HSE06 gives monoclinic RbBaSiO3(OH) [P21] a computed band gap of 5.56 eV.
HSE06 predicts that cubic copper molybdenum telluride Cu3MoTe4 [P-43m] has a computed band gap of 0.00 eV.
HSE06 gives TlBiSnS3 [P21/m] a computed band gap of 1.19 eV.
HSE06 gives tetragonal barium europium titanium oxide BaEu2Ti2O7 [I4/mmm] a computed band gap of 0.55 eV.
HSE06 gives rhombohedral CrGeSe3 [R-3] a computed band gap of 1.58 eV.
r2SCAN+rVV10 gives rhombohedral barium silver phosphide Ba2AgP [R3m] a computed band gap of 0.94 eV.
r2SCAN+rVV10 gives monoclinic thallium beryllium bromide Tl2BeBr4 [P21/m] a computed band gap of 3.53 eV.
HSE06 predicts that monoclinic La4PtSeS2 [P2/m] has a computed band gap of 0.00 eV.
As measured, IrP2 (P21/c) has an optical gap of 1.0 eV (arsenopyrite, powder, 295 K, approximate, diffuse reflectance). GW (G0W0@r2SCAN) gives IrP2 [P21/c] a computed band gap of 1.18 eV.
r²SCAN gives Li6FeN4 [P42/nmc] a computed band gap of 0.92 eV.
HSE06 gives orthorhombic sodium scandium bromide Na2ScBr5 [Cmcm] a computed band gap of 4.14 eV.
HSE06 predicts that monoclinic rubidium sodium uranium selenide Rb2NaUSe4 [P2/m] has a computed band gap of 1.79 eV.
HSE06 gives monoclinic ruthenium silicide Ru2Si [Cm] a computed band gap of 0.00 eV.
HSE06 gives monoclinic PbGaBrCl2 [P21/m] a computed band gap of 3.69 eV.
HSE06 predicts that orthorhombic CrPoCl [Pmmn] has a computed band gap of 0.00 eV.
r2SCAN+rVV10 predicts that tetragonal lead yttrium telluride PbY5Te4 [I4/m] has a computed band gap of 0.00 eV.